Computed values

| crystal | space group | theory | result |
|---|---|---|---|
| Ba2NiRhSi2 | P-4m2, no. 115 | r2SCAN+rVV10 | Ni quadrupolar coupling magnitude 4.80 MHz; highest NQR transition frequency for Ni 2.40 MHz; V_zz at the Rh nucleus -2.88 ×10²¹ V/m²; EFG asymmetry parameter η at the Rh site 0.00; V_zz at the Si nucleus -0.88 ×10²¹ V/m²; EFG asymmetry parameter η at the Si site 0.82 |
| Cr2MnSnN | P4/mmm, no. 123 | DFT (r2SCAN) | Mn quadrupolar coupling magnitude 64.9 MHz; highest NQR transition frequency for Mn 19.3 MHz; V_zz at the Sn nucleus -1.65 ×10²¹ V/m²; EFG asymmetry parameter η at the Sn site 0.08; V_zz at the N nucleus 0.82 ×10²¹ V/m²; EFG asymmetry parameter η at the N site 0.75 |
| TaNbGe2As2 | P4mm, no. 99 | DFT (r2SCAN) | Nb quadrupolar coupling magnitude 52.5 MHz; highest NQR transition frequency for Nb 8.75 MHz; V_zz at the Ge nucleus -12.4 ×10²¹ V/m²; EFG asymmetry parameter η at the Ge site 0.08; Ge quadrupolar coupling magnitude 59.0 MHz; highest NQR transition frequency for Ge 9.82 MHz |
| C4H12CuN10O2 | P21/c, no. 14 | r2SCAN+rVV10 | O quadrupolar coupling magnitude 8.06 MHz; highest NQR transition frequency for O 2.19 MHz |
| BaZnIn2Al | I-4m2 | DFT (r2SCAN) | Zn quadrupolar coupling magnitude 10.4 MHz; highest NQR transition frequency for Zn 3.13 MHz; V_zz at the In nucleus -2.46 ×10²¹ V/m²; EFG asymmetry parameter η at the In site 0.16; In quadrupolar coupling magnitude 46.0 MHz; highest NQR transition frequency for In 7.65 MHz |
| ZnNbF6 | P-1, no. 2 | DFT (r2SCAN) | Nb quadrupolar coupling magnitude 91.2 MHz; highest NQR transition frequency for Nb 14.2 MHz |
| La8CoZn2 | C2/m, no. 12 | DFT (r2SCAN) | Zn quadrupolar coupling magnitude 8.30 MHz; highest NQR transition frequency for Zn 2.40 MHz |
| BaPd2SbP | I4/mmm, no. 139 | DFT (r2SCAN) | Sb quadrupolar coupling magnitude 214 MHz; highest NQR transition frequency for Sb 64.1 MHz; V_zz at the P nucleus -5.90 ×10²¹ V/m²; EFG asymmetry parameter η at the P site 0.00 |
| Co2RuInN | P4/mmm, no. 123 | DFT (r2SCAN) | Ru quadrupolar coupling magnitude 34.7 MHz; highest NQR transition frequency for Ru 10.4 MHz; V_zz at the In nucleus 9.50 ×10²¹ V/m²; EFG asymmetry parameter η at the In site 0.00; In quadrupolar coupling magnitude 177 MHz; highest NQR transition frequency for In 29.6 MHz |
| Y2ZrInN | P4/mmm | DFT (r2SCAN) | N quadrupolar coupling magnitude 0.849 MHz; highest NQR transition frequency for N 0.637 MHz |
| Nb5VRu2 | I4/mmm, no. 139 | DFT (r2SCAN) | Ru quadrupolar coupling magnitude 82.9 MHz; highest NQR transition frequency for Ru 24.2 MHz |
| Ti2CrNi | P4/mmm, no. 123 | DFT (r2SCAN) | Cr quadrupolar coupling magnitude 11.8 MHz; highest NQR transition frequency for Cr 5.90 MHz; V_zz at the Ni nucleus -2.32 ×10²¹ V/m²; EFG asymmetry parameter η at the Ni site 0.00; Ni quadrupolar coupling magnitude 9.08 MHz; highest NQR transition frequency for Ni 4.54 MHz |
| C6H6CuIN2O | P21/c, no. 14 | r2SCAN+rVV10 | O quadrupolar coupling magnitude 12.7 MHz; highest NQR transition frequency for O 3.56 MHz; V_zz at the I nucleus 27.3 ×10²¹ V/m²; EFG asymmetry parameter η at the I site 0.87; I quadrupolar coupling magnitude 454 MHz; highest NQR transition frequency for I 122 MHz |
| RuOF2 | Pca21 | r2SCAN+rVV10 | O quadrupolar coupling magnitude 4.11 MHz; highest NQR transition frequency for O 1.19 MHz |
| BaVO(H2PO4)(PO4)·H2O | P21/c | r2SCAN+U | V quadrupolar coupling magnitude 5.47 MHz; highest NQR transition frequency for V 1.17 MHz |
| AlSnTaO6 | P-31c, no. 163 | DFT (r2SCAN) | O quadrupolar coupling magnitude 4.49 MHz; highest NQR transition frequency for O 1.27 MHz |